{"compound": "perovskite SrZrO3 with 1 Na for Sr and 1 F for O in 8 formula units", "system": "lowest arrangement found, stress-free, space group Pm", "method": "r2SCAN+rVV10", "remark": "not checked against measurements", "effective coordination number (ECoN) of Na": 5.9, "maximum Na displacement from the ideal position [Å]": 0.11, "mean bond distance around Zr [Å]": 2.093, "shortest Zr bond length [Å]": 2.023, "effective coordination number (ECoN) of Zr": 5.9, "maximum Zr displacement from the ideal position [Å]": 0.10}